SrMg2Ti2O7 (Cm), Cm order with 50% unlike pairs; LDA (remark: doubtful: it includes the strain energy of another functional's geometry); energy per atom referenced to the Imm2 atomic arrangement 102.6 meV atom⁻¹
CuZnMg₅Ca (C2/m, no. 12); LDA (remark: doubtful: it includes the strain energy of another functional's geometry); energy per atom referenced to the Imm2 atomic arrangement 1.327 meV atom⁻¹
Na₃BrI₂ (Cm, no. 8), P1-ordered; HSE06 (remark: doubtful: it includes the strain energy of another functional's geometry); energy per atom referenced to the Imm2 atomic arrangement 1.951 meV atom⁻¹
Hf₂PbSrO₆ (Pmma, no. 51), Pmma configuration, 33% heteroatomic pairs; PBE0 (remark: doubtful: it includes the strain energy of another functional's geometry); energy per atom referenced to the Imm2 atomic arrangement 0.498 meV atom⁻¹
Sc₂SnSe₂Te₂ (P1, no. 1); HSE06; energy per atom referenced to the Imm2 atomic arrangement 9.170 meV atom⁻¹
Hg₃S₂Te (Cm, no. 8); mBEEF (remark: doubtful: it includes the strain energy of another functional's geometry); energy per atom referenced to the Imm2 atomic arrangement 0.014 meV atom⁻¹